First-principles data

r²SCAN gives monoclinic Y4NbN5 in C2/m, #12 a density of 6.35 g/cm³, an energy above competing phases of 54 meV/atom, a cohesive energy of 6.47 eV/atom and a states at Fermi level of 0.22 per eV per atom.

r²SCAN gives orthorhombic TaAlSi in Fdd2, #43 a density of 8.51 g/cm³, an energy above competing phases of 69 meV/atom, a cohesive energy of 5.78 eV/atom and a states at Fermi level of 0.29 per eV per atom.

r2SCAN+U predicts that Cu2V2O7 in P21/c has a density of 4.21 g/cm³ and an energy above competing phases of 18 meV/atom. In experiments on Cu2V2O7 (β (ziesite), C2/c), the density is 3.869 g/cm³ (calculated from X-ray cell).

r2SCAN+rVV10 gives orthorhombic CaYbCdSb2 in Cmc21, #36 a density of 6.62 g/cm³, an energy above competing phases of 29 meV/atom and a cohesive energy of 3.20 eV/atom.

r²SCAN gives orthorhombic BeI2 (beryllium iodide) in Fdd2, #43 a density of 3.85 g/cm³, an energy above competing phases of 7 meV/atom and a cohesive energy of 2.76 eV/atom. In the lab, BeI2 (phase not stated) shows a density of 4.32 g/cm³ (298 K) and a cohesive energy of 165.6 kcal/mol (298 K).

r²SCAN gives cubic Y3S4 in I-43d, #220 a density of 4.56 g/cm³, an energy above competing phases of 101 meV/atom, a cohesive energy of 5.74 eV/atom and a states at Fermi level of 0.63 per eV per atom.

r²SCAN predicts that monoclinic Bi2O(SeO4)2 in C2/m, #12 has a density of 5.61 g/cm³ and a cohesive energy of 3.67 eV/atom.

r2SCAN+rVV10 gives trigonal K2Hg3Cd3Po4Te3 in P3, #143 a density of 7.17 g/cm³, an energy above competing phases of 27 meV/atom and a cohesive energy of 2.14 eV/atom.

r²SCAN predicts that cubic YTc2 in Fd-3m, #227 (non-spin-polarized) has a density of 8.57 g/cm³, a cohesive energy of 5.69 eV/atom and a states at Fermi level of 1.132 per eV per atom.

r2SCAN+rVV10 gives triclinic SbNOF6 in P1, #1 a density of 3.74 g/cm³, an energy above competing phases of -60 meV/atom and a cohesive energy of 3.67 eV/atom.

r²SCAN predicts that tetragonal RbB2AsO6 in I-42d, #122 has a density of 3.88 g/cm³, an energy above competing phases of 19 meV/atom and a cohesive energy of 5.42 eV/atom.

r2SCAN+rVV10 gives rhombohedral Ag3Cd5Ga9Te20 in R3, #146 a density of 5.88 g/cm³, an energy above competing phases of 55 meV/atom and a cohesive energy of 2.88 eV/atom.

r²SCAN gives trigonal Sc2SCl2 in P-31m, #162 a density of 2.98 g/cm³, a cohesive energy of 4.94 eV/atom and a states at Fermi level of 0.256 per eV per atom.

r²SCAN predicts that hexagonal Sc2H2S in P63/mmc, #194 has a density of 3.28 g/cm³, an energy above competing phases of -19 meV/atom and a states at Fermi level of 0.25 per eV per atom.

r2SCAN+rVV10 predicts that orthorhombic Cs3In6Sb2As4 in Immm, #71 has a density of 5.48 g/cm³, an energy above competing phases of 53 meV/atom, a cohesive energy of 2.83 eV/atom and a states at Fermi level of 0.16 per eV per atom.

r²SCAN gives CuFe6Ga2Ge2Te6 in P-3m1 a density of 6.51 g/cm³, an energy above competing phases of 67 meV/atom, a cohesive energy of 3.60 eV/atom and a states at Fermi level of 0.25 per eV per atom.